Calculated properties

crystal, space group, system, theory, remark, result, measured
the gas-phase dissociation SH(OMe) → SH + OCH3, -, -, r2SCAN-D4//ωB97X-D3(BJ), not checked against measurements, bond dissociation energy at 0 K 2.30 eV, -
scission of CH2CHCC* into CHCHCC* and H* on the (011) face of PtSi terminated by Si (axes b < a < c), -, -, harmonic transition-state theory on optB88-vdW//rev-vdW-DF2, the same calculation in rev-vdW-DF2 missed its lab check on barriers, "log10 of the backward rate constant in s⁻¹ (300 °C, per site at unit coverages) 0.7", -
hydroxyl-covered (0001) face of alpha-Al2O3 with 15.3 bridged OH groups/nm², -, "band of the wag of SiH2 bonded to Cl and O (mixed with the scissor of SiH2 bonded to Cl and O; bend of OH bonded to two Al; one mode per cell) at the reacting site after the step O-H* + SiH2Cl2 → O-SiH2Cl* + HCl, 1.4 nm² cell", GGA-PBEsol, "not checked against measurements; the product may have lower forms; rough, from few k-points", "infrared intensity (per cell, summed over both in-plane directions) 230 km/mol", -
amorphous HfO2 with 6.7 OH per nm², -, "C atom (in C5H9O2; bonded to 3 H and C; one of 3 alike) of reacted tBuCOOH (split into C5H9O2 (on Hf) and H (on O)), coverage 0.84 per nm²", r2SCAN+rVV10, "one small patch, and a learned potential made the glass; other products may be lower", bond length C-H 1.09 Å; bond length C-C 1.53 Å; height above the adsorbate-free surface's top heavy atom 1.5 Å, -
CaZrO3 perovskite, -, "(110) film at 0% biaxial strain, space group P-1, pseudocubic axes a ≤ b", r2SCAN+rVV10, not checked against measurements, lattice constant a 3.995 Å; lattice constant b 4.004 Å; lattice constant c 3.999 Å; volume per formula unit 63.95 Å³; mean bond angle at the anions that join octahedra 145.0 degrees; largest deviation of a cell angle from 90° 1.0 degrees, -
dissociation of ZrBr3 into ZrBr2 and Br in the gas phase, -, -, ωB97M-V//ωB97X-D3(BJ), not checked against measurements, bond dissociation energy at 0 K 4.48 eV, -
gallium arsenide (GaAs), -, Au replacing Ga, r2SCAN with HSE06 band edges, "spin-orbit coupling matters here, and is left out; a lower state may be missing; less sure for a partly filled d or f shell", transition level above valence band (0/-1) 0.46 eV; transition level below conduction band (0/-1) 0.89 eV, "GaAs (F-43m): defect level above the valence band 0.397 eV (for Au, acceptor, substitutional, DLTS), defect level above the valence band 0.05 eV (for Au, acceptor, Hall effect)"
the aqueous oxidation of the Si-C bond of Si(OSiH3)3-CH3 (a cluster model of a low-k organosilicate) by H2O2 with F⁻, -, "3 further explicit waters, etchant at 1 mol/L, its parts already together, multistep oxidation", PBE0-D3(BJ)/SMD//B3LYP-D4, this method missed its lab check; the change with temperature is unreliable, "log10 of the Eyring rate per bond in s⁻¹ (80 °C, 1 mol/L of preassociated etchant) -9.8", -
(0001) face of beta-Si3N4 carrying 6.0 NH2 sites and 6.0 NH sites per nm², -, "band of the bend of NH bonded to two Si (the lower in wavenumber of 2 such; one mode per cell) at the reacting site after the step N-H* + SiMe2(NMe2)2 → N-SiMe(NMe2)2* + CH4, 1.5 nm² cell", rev-vdW-DF2, not checked against measurements; the product may have lower forms, "infrared intensity (per cell, field normal to the surface) 1.0 km/mol", -
Si dangling bond back-bonded to two Si atoms and one O atom near the interface of the HfO2/nitrided SiO2/Si(001) stack, -, "0.4 Å into the Si from interface 4, the lower (001) face of Si against SiO2, total charge 0, reaction: Si• + H2 → Si-H + H", r2SCAN+rVV10, "one path at one site in one model; the released atom ends up bonded, not free; the same calculation in HSE06 missed its lab check", energy of the initial state relative to the neutral dangling bond alone and H2 in the gas -0.12 eV; reaction energy from separated reactants to separated products 0.99 eV, -
bare AlN(10-10), -, "surface Al atom (bonded to 3 N, and to Cl of the adsorbate; 0.1 Å above the adsorbate-free surface's top heavy atom) beside reacted BCl3 (split into BCl2 (on Al and N) and Cl (on Al)), coverage 1.08 per nm²", PBEsol ΔSCF on r2SCAN+rVV10 geometries, "its lab check passed, but had no case like this; its calibration, in a metal, may not carry over; other products may be lower", "core-level Al 2p3/2 binding energy (from the vacuum level of the adsorbate-free surface, calibrated to one measured line) 77.63 eV", -
"In-Ga-Zn oxide (amorphous, 1:1:4 metal atomic ratio)", -, "O atom (bonded to 3 Zn; to 4 Zn without the defect; 2.75 Å from the defect) at an O vacancy (charge +2; the missing O was bonded to 1 In, 1 Ga and 2 Zn; nearest metals Ga at 2.0 Å, Zn at 2.1 Å, Zn at 2.6 Å, In at 2.7 Å and Zn at 3.2 Å)", r²SCAN, "not checked against measurements; a learned potential made the glass; includes a lasting rearrangement of the glass; without the cell's charged background, about 0.2 eV higher per unit of positive charge; with the core hole its sign may differ", initial-state O 1s binding-energy shift (relative to its element's mean in the defect-free film) 0.02 eV; initial-state O 1s binding-energy shift (relative to the same atom without the defect) 0.52 eV, -
"In-Ga-Zn oxide (amorphous, 2:1:2 metal atomic ratio)", -, "O atom (neighbours Zn at 1.97 Å (which has 4 O), Zn at 2.04 Å (5 O), In at 2.11 Å (5 O), In at 2.18 Å (6 O)), defect-free, quenched sample 4, 1 eV broadening, energy scale calibrated to ZnO's measured peak", r2SCAN with a full core hole, not checked against measurements; a learned potential made the glass, peak cross-section of the O K-edge absorption (1st of 2 peaks) 1.22 Mb; peak cross-section of the O K-edge absorption (2nd of 2 peaks) 0.87 Mb, -
"In-Ga-Zn oxide (amorphous, 2:1:1 metal atomic ratio)", -, "Zn atom (bonded to 4 O; 2.45 Å from the defect) at interstitial H (charge -1; as H on metal; nearest metals In at 1.7 Å, In at 2.1 Å, Zn at 2.5 Å, In at 3.2 Å and In at 3.4 Å)", r²SCAN, "not checked against measurements; a learned potential made the glass; usually not the lowest form at this charge; includes a lasting rearrangement of the glass; without the cell's charged background, about 0.2 eV higher per unit of positive charge; with the core hole its sign may differ", initial-state Zn 1s binding-energy shift (relative to its element's mean in the defect-free film) -0.53 eV; initial-state Zn 1s binding-energy shift (relative to the same atom without the defect) -0.04 eV, -
sinoite (Si2N2O), -, "oxygen divacancy (V_O–V_O), in its lowest form at each charge", HSE, its two charges lie on unlike sites or axes; not checked against measurements, transition level above the valence band top at a hydrostatic volume change of -1.5% (+2/0) 1.226 eV; transition level above the valence band top at a hydrostatic volume change of +1.5% (+2/0) 1.387 eV; transition level above the valence band top at -2% biaxial strain in the (001) plane (+2/0) 1.139 eV; transition level above the valence band top at +2% biaxial strain in the (001) plane (+2/0) 1.614 eV; transition level above the valence band top at -1% strain under uniaxial stress along [100] (+2/0) 1.255 eV; transition level above the valence band top at +1% strain under uniaxial stress along [100] (+2/0) 1.348 eV, -
"antipolar o-Hf0.5Zr0.5O2 (100) film (Pbca, freestanding, 6 cation layers thick)", -, "indexed on a 10.0 × 5.2 × 5.1 Å cell, Hf and Zr in alternate planes, with 2 × (O replaced by NH) on each face per 27 Å² cell", r2SCAN+rVV10, not checked against measurements, "change from the bulk in the spacing between cation layers 1 and 2 (counted from the surface, mean of both faces) -5.5 %; change from the bulk in the spacing between cation layers 2 and 3 (counted from the surface, mean of both faces) -0.3 %; change from the bulk in the spacing between cation layers 3 and 4 (counted from the surface, mean of both faces) -0.2 %", -
YCd3, Fm-3m, r2SCAN structure, PBEsol + Boltzmann transport with a constant mean free path, the same calculation in r2SCAN missed its lab check, ordinary weak-field Hall coefficient at 295 K (negative if electron-like) -4.40 ×10⁻¹⁰ m³/C, -
amorphous In-Zn-O with In:Zn = 5:1, -, "O atom (bonded to 3 In; 3.40 Å from the defect) at interstitial H (charge -1; as H on metal; nearest metals In at 1.9 Å, In at 2.0 Å, In at 2.7 Å, In at 2.9 Å and In at 3.4 Å)", r²SCAN, "not checked against measurements; a learned potential made the glass; usually not the lowest form at this charge; includes a lasting rearrangement of the glass; without the cell's charged background, about 0.2 eV higher per unit of positive charge; with the core hole its sign may differ", initial-state O 1s binding-energy shift (relative to its element's mean in the defect-free film) -0.79 eV; initial-state O 1s binding-energy shift (relative to the same atom without the defect) -0.42 eV, -
ligand-exchange reaction TaCl5 + Al(N(CH3)2)3 → Ta(N(CH3)2)Cl4 + Al(N(CH3)2)2Cl in the gas phase, -, -, ωB97X-D3(BJ), -, Ta-Cl distance (reacting bond in the first reactant) 2.27 Å; Ta-Cl Mayer bond order (reacting bond in the first reactant) 1.22; Hirshfeld charge on the Ta in the first reactant 0.61 e; Al-N distance (reacting bond in the second reactant) 1.78 Å; Al-N Mayer bond order (reacting bond in the second reactant) 1.11; Hirshfeld charge on the Al in the second reactant 0.58 e, -
"SiI4 on Si(100)-(2×1) where every dimer carries one OH on one atom and one H on the other, the OH always on the same side of the row", -, "coverage 0.85 per nm², intact", ωB97M-V//r2SCAN+rVV10, not checked against measurements, adsorption energy (negative if bound) -0.72 eV, -
*CCHCH2CCCH2CH2CHO + *O → *CCHCH2CCCH2CH2CO + *OH on Ir(211), -, -, harmonic transition-state theory on r2SCAN+rVV10//rev-vdW-DF2, the same calculation in rev-vdW-DF2 missed its lab check on barriers, "log10 of the forward rate constant in s⁻¹ (200 °C, per site at unit coverages) -5.3; log10 of the forward rate constant in s⁻¹ (300 °C, per site at unit coverages) -2.0; log10 of the forward rate constant in s⁻¹ (400 °C, per site at unit coverages) 0.3; log10 of the backward rate constant in s⁻¹ (300 °C, per site at unit coverages) -5.6", -
(100) HfF4, -, "reaction Hf* + PEt3(g) → Hf(PEt3)* at a top Hf atom (originally bonded to 6 F), 1.52 nm² cell", rev-vdW-DF2//r2SCAN+rVV10, not checked against measurements, reaction energy of the ligand's uptake -1.72 eV, -
wurtzite GaN with Ca on 16.7% of the cation sites and Si on 16.7% of the cation sites, -, "(0001) film at +2% biaxial strain, one quasi-random Ga32Ca8Si8N48 cell", r2SCAN+rVV10, not checked against measurements, lattice constant a 3.298 Å; lattice constant c 5.133 Å, -
tetragonal (P42/nmc) ZrO2 with Dy on 18.8% of the cation sites and compensating vacancies on 4.69% of the O sites, -, "stress-free, one quasi-random Zr26Dy6O61 cell", HSE, "the same calculation in r2SCAN+rVV10 missed its lab check; the tetragonal cell is distorted, and is tetragonal only on average; nearer to cubic than to tetragonal", mean static permittivity (at fixed strain) 32.0; lowest principal static permittivity (at fixed strain) 28.8; middle principal static permittivity (at fixed strain) 33.0; highest principal static permittivity (at fixed strain) 34.1, -